DFT results

formula	space group	theory	net magnetic moment μ [Bohr magnetons per atom]
BaSiH2	Pnma	r2SCAN meta-GGA	0.00